Simulation summary

Q: What does WC give for chalcopyrite silver indium selenide (remark: doubtful: it includes the strain energy of another functional's geometry)?
A: The formation enthalpy is -0.36 eV/atom.
Experiment gives AgInSe2 (I-42d) a formation enthalpy of -241.8 kJ/mol, or -0.6265 eV/atom.

Task: estimate the r2SCAN+rVV10 result for MoTeSe in R3m.
Answer: reciprocal of the direction-averaged inverse hole effective mass 0.973 mₑ

Q: What does MACE-MPA-0 (machine-learned potential) give for FePdPt<sub>2</sub> in P4/mmm, no. 123?
A: The formation enthalpy is -0.18 eV/atom.

Q: What does PET-OMAD-S (machine-learned potential) give for titanium aluminide in P-6m2, no. 187 (1/1 SL)?
A: The volume is 16.0 Å^3/atom.

Q: What does DFT-LDA give for NbWS4 in P-6m2 (remark: doubtful: it includes the strain energy of another functional's geometry)?
A: The formation enthalpy is -1.13 eV/atom.

Q: What does PBEsol+D3 give for a 2D form of BiSbSeTe<sub>2</sub> (bilayer, 0° twist, Te atop Se) (remark: doubtful)?
A: The ionization potential is 5.01 eV.

Task: estimate the DFT (PBE) result for rutile titanium dioxide in P4<sub>2</sub>/mnm, no. 136.
Answer: Hill-averaged shear modulus G<sub>H</sub> 108.5 GPa, VRH Young's modulus 277.7 GPa, elastic stiffness constant C<sub>11</sub> 259.5 GPa, elastic stiffness constant C<sub>12</sub> 172.4 GPa, elastic stiffness constant C<sub>13</sub> 149.7 GPa and elastic stiffness constant C<sub>33</sub> 472.9 GPa
Experiment gives it a shear modulus of 113.1 GPa (rutile), a Young's modulus of 283 GPa (rutile, ceramic), a C11 of 273 GPa (rutile, single crystal, 293 K), a C12 of 176 GPa (rutile, single crystal, 293 K), a C13 of 148 GPa (rutile) and a C33 of 484 GPa (rutile, single crystal, 298 K, adiabatic).

Task: estimate the r2SCAN meta-GGA result for Fe<sub>2</sub>Co<sub>2</sub>N in P4/mmm, no. 123.
Answer: net magnetic moment μ 1.77 μB/atom

Task: estimate the PBE+D3(BJ) result for a 2D form of cadmium fluoride (parallel-stacked bilayer, F on top of F).
Answer: lattice parameter along the a axis 3.541 Å, average distance from each atom to its closest neighbor 2.279 Å, vertical distance between the top and bottom atoms 7.067 Å and center-to-center interlayer distance 5.048 Å

Task: estimate the DFT (PBE) result for SiGeC<sub>6</sub> in P-4m2, no. 115 (1/1 SL).
Answer: Debye temperature Θ<sub>D</sub> from the average sound velocity 1212 K

Task: estimate the PET-OMAD-S (machine-learned potential) result for ZrTi<sub>2</sub>VGe<sub>4</sub> in Pmmm, no. 47.
Answer: volume 15.9 Å^3/atom

Q: What does PBEsol+D3(BJ) give for KNaH<sub>2</sub>O<sub>2</sub> in Pm, no. 6?
A: The electron band mass is 0.47 mₑ.

Task: estimate the EAM (force field) result for AgAu in P3m1, no. 156 (2/2 SL).
Answer: volume 17.0 Å^3/atom

Q: What does MACE-MPA-0 (machine-learned potential) give for NiPdGe<sub>2</sub> in Pmn2<sub>1</sub>, no. 31 (2/2 SL)?
A: The volume is 15.2 Å^3/atom.

Q: What does PET-OMAD-S (machine-learned potential) give for TaAsP in P2/c, no. 13 (2/2 SL)?
A: The Hill-averaged shear modulus G<sub>H</sub> is 91.26 GPa and the VRH Young's modulus is 227.1 GPa.

Task: estimate the DFT (PBE) result for VTiC2 in R-3m.
Answer: crystal density 5.356 g/cc, average distance from each atom to its closest neighbor 2.107 Å, lattice parameter along the a axis 2.994 Å, lattice parameter c 14.71 Å and mean Ti–neighbor distance (6 nearest neighbors) 2.146 Å